First-principles data

formula & symmetry & expt. & functional & result \\
\hline
ScTi3N3 & No. 221 & - & r2SCAN & largest atomic moment 0.23 μB; magnetisation 0.16 T; size of the spin polarisation at Fermi level 40 %; lead of parallel spins over the best other order 4 meV per magnetic atom \\
KBa7Fe2Ti3Nb3O24 & No. 160 & - & r²SCAN+U & largest atomic moment 4.02 μB; lead of parallel spins over the best other order -14 meV per magnetic atom \\
B2 FeCo & - & ordered moment = 2.9 μB (for Fe, ordered alloy, neutron diffraction and magnetometer), saturation magnetisation = 2.433 T (wairauite) & r2SCAN & largest atomic moment 3.09 μB; magnetisation 2.46 T; size of the spin polarisation at Fermi level 18 %; lead of parallel spins over the best other order 339 meV per magnetic atom \\
Ba2TaMoO6 & No. 123 & - & r2SCAN & largest atomic moment 1.18 μB; magnetisation 0.00 T; size of the spin polarisation at Fermi level 0.00 %; lead of parallel spins over the best other order -386 meV per magnetic atom \\
Tl2NbI5 & No. 123 & - & r²SCAN+rVV10 & largest atomic moment 1.35 μB; magnetisation 0.00 T; lead of parallel spins over the best other order -60 meV per magnetic atom \\
Fe7Ga & No. 229 & - & r2SCAN & largest atomic moment 2.75 μB; magnetisation 2.20 T; size of the spin polarisation at Fermi level 29 %; lead of parallel spins over the best other order 163 meV per magnetic atom \\
Zr5Fe24 & No. 217 & - & r2SCAN & largest atomic moment 2.84 μB; magnetisation 1.70 T; size of the spin polarisation at Fermi level 32 %; lead of parallel spins over the best other order 190 meV per magnetic atom \\
CsGd2CuS4 & No. 63 & - & r²SCAN+rVV10 & largest atomic moment 6.95 μB; magnetisation 0.00 T; lead of parallel spins over the best other order -4 meV per magnetic atom \\